Simulation summary

Na₂SnBr₄ [Cmmm] by MACE-MPA-0 (machine-learned potential) => formation energy -1.4 eV/atom
YPt₂Ag₃ [Imm2] by r2SCAN => theoretical band gap 0.0 eV
fcc gold, +1.5% strain applied along the [111] axis by HSE06 (remark: doubtful) => energy relative to the unstrained cell 1.855 meV/atom
Y₂SiS [P4/mmm] by PBEsol => volume 22 Å³/atom
CaNi₂Si₂N [I4/mmm] by MS-PBEl => formation energy -0.7 eV/atom
V₆GaSb [Pm-3] by r2SCAN => theoretical band gap 0.0 eV
SrZrSi2O7 [C2], -1% biaxial strain in the (001) plane by r2SCAN => energy relative to the unstrained cell 1.677 meV/atom, mean in-plane stress, positive in tension -2.083 GPa
VPt3 [Pm-3m], -1% uniaxial strain along [111] by r2SCAN => lowest optical phonon at the zone centre (negative if imaginary) 114.0 cm⁻¹